vdW-DF-cx predicts that tetragonal HfZrCu6B [P4mm, no. 99] (remark: doubtful: it includes the strain energy of another functional's geometry) has a formation energy per atom of -0.01 eV per atom.
MACE-MPA-0+D3(BJ) (machine-learned potential) predicts that In3GaSe2S2 [R3m] (+1% biaxial strain in the (0001) plane) has a strain energy E_s of 1.721 meV atom⁻¹ and an average of the two in-plane principal stresses (tension taken as positive) of 0.994 GPa.
PBE predicts that altaite (lead(II) telluride) has a theoretical density of 7.851 g/cm³, a mean nearest-neighbour distance of 3.284 Å, a lattice parameter along the a axis of 6.567 Å and an average distance from the Pb site to its 6 nearest neighbors of 3.284 Å. In experiments on it, the density is 8.1 g/cm³ and a = 6.454 Å (300 K).
PBEsol gives trigonal WAlN2 [P3m1, no. 156] (-1.2% biaxial strain in the (0001) plane) a cell volume per atom of 10.9 Å3/atom.
PBEsol predicts that TaWGe2Si2 [C2/m] (+2% biaxial strain in the (010) plane) has a lattice parameter along the a axis of 8.945 Å, a b-axis length of 3.228 Å, a length of lattice vector c of 6.691 Å, a theoretical density of 10.49 g/cm³, a mean nearest-neighbour distance of 2.691 Å and a minimum distance from Si to its nearest neighbors of 2.689 Å.
r2SCAN predicts that cubic CSi7 [P-43m, no. 215] has a theoretical density of 2.508 g/cm³, a mean nearest-neighbour distance of 2.130 Å, a lattice parameter along the a axis of 5.169 Å and an average distance from the C site to its 4 nearest neighbors of 2.015 Å.
LAK predicts that trigonal Co2CuIn [P3m1, no. 156] (on the lattice of Co2CuAl) (remark: doubtful) has a spin polarisation of the electronic states near the Fermi level of -30.94 %.
PBE+D3(BJ) gives monoclinic NbSe2Br2 [C2/m, no. 12] (+3.6% biaxial strain in the (001) plane, other dimensions held) (remark: without LO-TO splitting) a highest phonon wavenumber at q = 0 (without LO–TO splitting) of 332 1/cm.